HSE run on beta-Ga₂O₃, Hf_Ga–F_O pair finished: binding energy of the complex for (F_O–Hf_Ga)•• from F_O• + Hf_Ga• (isolated defects minus complex) = -0.64 eV